Computed values

Q: What does GGA-PBEsol give for the (10-11) surface of Cu6Zn (R-3) (8.5 Å film)?
A: The work function is 4.37 eV.

Q: What does GGA-PBEsol give for the manganese iridium cobalt germanide MnIrCoGe (F-43m, cubic)?
A: The D(E) averaged from about 0.4 eV below to about 0.4 eV above E_F is 0.375 states/eV per atom, the spin polarisation near the Fermi level is 48.19 %, the G_H is 74.71 GPa, the E_VRH is 202.7 GPa, the C11 is 290.4 GPa and the C12 is 207.3 GPa.

Task: estimate the r²SCAN result for the (1 0 0) face of intermetallic Sc2ZrIn (I-4m2, tetragonal) (6.5 Å thick film).
Answer: γ_surf 1.40 J m⁻²

Task: estimate the PET-MAD-S 1.6 (machine-learned potential) result for In4Al4S7I (Cm) (far pair).
Answer: defect–defect interaction energy (negative if attractive) 0.213 eV

Q: What does LDA give for the hafnium silicide HfSi2 (P6222, hexagonal) (remark: doubtful: it includes the strain energy of another functional's geometry)?
A: The E_f is -0.60 eV atom⁻¹.

Task: estimate the HSE06 result for the (0 1 0) face of silver zinc indium telluride AgZnInTe3 (Cm, monoclinic) (4.5 Å thick film).
Answer: γ_surf 0.19 J m⁻²

Task: estimate the GGA-PBEsol result for erbium on the gadolinium site (Er_{Gd}) in gadolinium sulfide Gd3S4 (I-43d, cubic) (16.7% Er doping).
Answer: length of lattice vector a 8.279 angstrom, average distance from the dopant site to its 8 nearest neighbors 2.869 angstrom and change in cell volume per atom -0.253 %

Q: What does GGA-PBEsol give for a neutral vanadium vacancy (Vac_{V}) in VOF (P41212, tetragonal) (24-atom simulation cell, with respect to the elemental phases)?
A: The formation energy is 1.48 eV.

Q: What does r²SCAN give for the (1 0 0) face of tantalum niobium carbide TaNb2C3 (P4/nmm, tetragonal) (7.9 Å thick film)?
A: The work function is 3.75 eV.

Task: estimate the vdW-DF2 result for the (100) surface of BeZn3S4 (I-42m) (7.8 Å film).
Answer: theoretical bandgap 0.94 eV

Q: What does r²SCAN give for a two-dimensional crystal of CdSnSCl2 (Cmcm, orthorhombic) (1 monolayer)?
A: The electron affinity is 2.99 eV.

Task: estimate the r2SCAN+rVV10 result for gallium on the cadmium site (Ga_{Cd}) in cadmium chromium tin oxide CdCr2SnO6 (R3, rhombohedral) (on 1 of 4 sublattice sites).
Answer: net magnetic moment of the simulation cell (spin only) 24.93 μB and largest on-site spin moment 3.024 μB

Q: What does r²SCAN give for the (100) surface of Ruddlesden-Popper Ba2ZrO4 (I4/mmm) (6.3 Å film)?
A: The E_vac − E_VBM is 3.73 eV.

Task: estimate the HISS result for the (0 0 1) face of intermetallic FeIr2Ni8 (C2/m, monoclinic) (10.9 Å thick film).
Answer: theoretical bandgap 0.00 eV

Task: estimate the AM05+U result for a neutral S vacancy (site 2 of 3) in BeLa3CrS7 (P63) (24-atom cell) (remark: not the ground state).
Answer: net magnetic moment of the simulation cell (spin only) 8 μB and largest on-site spin moment 3.722 μB

Q: What does HSEsol give for indium on the cadmium site (In_{Cd}) (site 4 of 5) in Cd5ZnSTe5 (P3m1, trigonal) (on 1 of 15 sublattice sites) (remark: doubtful)?
A: The net magnetic moment of the simulation cell (spin only) is 0.500 μB and the largest on-site spin moment is 0.157 μB.

Q: What does GW (G0W0 from PBEsol) give for Mg2CdS2Se (Cmc21, orthorhombic)?
A: The theoretical bandgap is 3.54 eV.

Q: What does HISS give for the (1 0 0) face of strontium palladium indium silicide SrPd2InSi (P4/nmm, tetragonal) (4.3 Å thick film) (remark: doubtful: it includes the strain energy of another functional's geometry)?
A: The γ_surf is 0.88 J m⁻².

Q: What does r²SCAN give for intermetallic Mg5Zr2Ta2 (Immm, orthorhombic)?
A: The E_f is 0.12 eV atom⁻¹.

Q: What does BLYP give for a (010) slab of barium tin chloride Ba3SnCl2 (~10 Å thick, indexed on the ordered crystal's axes)?
A: The work function is 1.11 eV.

Task: estimate the r2SCAN-L result for ZrMo3S7Cl (P1, triclinic) (near configuration).
Answer: D(E) averaged from about 0.4 eV below to about 0.4 eV above E_F 0.182 states/eV per atom

Q: What does HSE06 give for the (1 0 0) face of BaPdGeSi2 (I4mm, tetragonal) (4.4 Å thick film) (remark: doubtful)?
A: The D(E) averaged from about 0.2 eV below to about 0.2 eV above E_F is 0.399 states/eV per atom.

Task: estimate the SevenNet-l3i5 (machine-learned potential) result for La4Se3SO4 (Cm, monoclinic).
Answer: E_f -2.63 eV atom⁻¹

Q: What does r²SCAN give for phosphorus on the nitrogen site (P_{N}) (site 2 of 3) in Ti3VCN3 (R3m, rhombohedral) (on 1 of 12 sublattice sites)?
A: The length of lattice vector a is 3.017 angstrom, the unit cell dimension c is 29.59 angstrom, the average distance from the dopant site to its 6 nearest neighbors is 2.314 angstrom and the change in cell volume per atom is 3.665 %.

Q: What does r²SCAN give for Sr2SbSnAs (P-1, triclinic)?
A: The theoretical largest energy gap near the Fermi level is 0.485 eV and the theoretical E_gap (HOMO-LUMO) is 0.485 eV.

Task: estimate the r2SCAN+D3(BJ)-ATM result for a neutral copper vacancy (V_{Cu}) (site 1 of 2) in intermetallic Cu3Sn (I4/mmm, tetragonal) (32-atom supercell).
Answer: D(E) averaged from about 0.4 eV below to about 0.4 eV above E_F 0.246 states/eV per atom

Q: What does r2SCAN-L give for intermetallic Al4Co (C2/m, monoclinic)?
A: The D(E) averaged from about 0.4 eV below to about 0.4 eV above E_F is 0.336 states/eV per atom.

Q: What does r2SCAN+rVV10 give for nitrogen on the sulfur site (N_{S}) in calcium palladium sulfide CaPd3S4 (Pm-3n, cubic) (on 1 of 16 sublattice sites)?
A: The net magnetic moment of the simulation cell (spin only) is 1 μB and the largest on-site spin moment is 0.598 μB.

Task: estimate the r²SCAN result for the (1 1 0) face of rubidium antimonide RbSb2 (C2/m, monoclinic) (4.0 Å thick film).
Answer: γ_surf 0.31 J m⁻²

Q: What does GGA-PBEsol give for Sc3GeS2 (Immm)?
A: The D(E) averaged from about 0.2 eV below to about 0.2 eV above E_F is 0.317 states/eV per atom, the G_H is 63.62 GPa, the E_VRH is 156.6 GPa, the ν_H is 0.231, the polycrystalline P-wave velocity is 6.622 km s⁻¹ and the polycrystalline shear wave velocity is 3.917 km s⁻¹.

Task: estimate the AM05 result for the barium zinc phosphide Ba3Zn2P4 (C2/m, monoclinic).
Answer: cell volume per atom 25.0 Å^3/atom

Q: What does r2SCAN+rVV10 give for a neutral hydrogen vacancy (V_{H}) (site 4 of 4) in ZnN2H4Te (P21, monoclinic) (32-atom supercell)?
A: The net magnetic moment of the simulation cell (spin only) is 1 μB.